Formula & Space group & Case & Method & Result \\
\hline
HfNbCS & P-6m2 & Ti substituting for Nb, 1 in 8 & HISS & density of states within about 0.4 eV of the Fermi level 0.262 states/eV per atom \\
WV$_3$Se$_8$ & Cm, #8 & - & rVV10 & density of states within about 0.4 eV of the Fermi level 0.473 states/eV per atom; spin polarisation near the Fermi level -1.03 %; largest spin moment on one atom 0.896 μB \\
RuCuAl$_2$ & Fm$\bar{3}$m, #225 & - & hybrid DFT (HSE06) & density of states within about 0.4 eV of the Fermi level 0.331 states/eV per atom \\
Zr$_3$GeSi & C2/m, #12 & point defect V$_{\mathrm{Zr}}^{0}$ (next to 2 Ge and 4 Si), 30-atom cell & DFT (LDA) & density of states within about 0.4 eV of the Fermi level 0.737 states/eV per atom \\
Sc$_2$BiO$_2$ & I4/mmm, #139 & - & MS1 & density of states within about 0.4 eV of the Fermi level 0.116 states/eV per atom \\
Pd$_7$InSb$_2$As$_2$ & C2/m, #12 & point defect V$_{\mathrm{Pd}}^{0}$ (6-fold site), 48-atom cell & r²SCAN+D3(BJ) & density of states within about 0.4 eV of the Fermi level 0.333 states/eV per atom \\
HfZrAu2Ge4 & P4mm & Ga substituting for Ge (next to 4 Au and 4 Hf), 1 in 16 & r²SCAN+SOC & density of states within about 0.4 eV of the Fermi level 0.414 states/eV per atom \\
La4AuBr5 & C2/m & - & HSEsol & density of states within about 0.4 eV of the Fermi level 0.405 states/eV per atom \\
Nb2IrRh & P4/mmm & Ni substituting for Rh, 12.5% Ni & DFT (r2SCAN) & density of states within about 0.4 eV of the Fermi level 0.779 states/eV per atom \\
Ti4SnSiN2 & P-6m2 & C substituting for N, 1 in 8 & HISS & density of states within about 0.4 eV of the Fermi level 0.393 states/eV per atom \\
Pt4PdCu4 & I4/mmm & neutral H interstitial, 27-atom cell & SCAN+rVV10 & density of states within about 0.4 eV of the Fermi level 0.706 states/eV per atom \\
YZnGa$_2$ & P4/mmm, #123 & point defect Lu$_{\mathrm{Y}}$, 1 in 8 & r²SCAN+SOC & density of states within about 0.4 eV of the Fermi level 0.313 states/eV per atom \\
YSc$_3$Sb$_3$Te & Amm2, #38 & - & SG4 & density of states within about 0.4 eV of the Fermi level 0.351 states/eV per atom \\
Co$_6$NiCu$_3$ & P3m1, #156 & - & hybrid DFT (HSE06) & density of states within about 0.4 eV of the Fermi level 0.332 states/eV per atom; spin polarisation near the Fermi level -30.59 %; largest spin moment on one atom 2.148 μB \\
Mg$_6$ZnGa & Fmmm, #69 & - & hybrid DFT (HSE06) & density of states within about 0.4 eV of the Fermi level 0.348 states/eV per atom \\
YNi$_3$Zn$_2$ & Cmmm, #65 & point defect O$_{\mathrm{i}}^{0}$, 36-atom cell & DFT (LDA) & density of states within about 0.4 eV of the Fermi level 0.629 states/eV per atom \\